According to r²SCAN, Hf replacing Ta (Hf$_{Ta}$) (site 2 of 3) in Ti$_3$Ta$_3$V$_2$C$_4$ in P3m1 (1 out of 12) has a density of states within about 0.4 eV of the Fermi level of 0.554 states/eV per atom, a spin polarisation near the Fermi level of 21.90 % and a largest spin moment on one atom of 1.973 μB.

At the r²SCAN level, Zr$_2$CoNi$_3$Ge$_3$ in Amm2 shows a volume of 14.2 Å³ per atom.

At the PBEsol level, Hf$_4$CuZn$_3$ in P4/mmm (remark: without LO-TO splitting) shows a top optical phonon of 174 cm⁻¹.

At the r²SCAN level, the (100) face of Co$_4$Ni$_3$ in Immm (6.1 Å slab) shows a surface energy of 2.52 J/m².